Computed values

## BaCuCrS3 (P21/m)
r2SCAN results
formation energy: -1.32 eV per atom

## Pd4Cu3Bi (No. 123)
r2SCAN results
formation energy: -0.14 eV per atom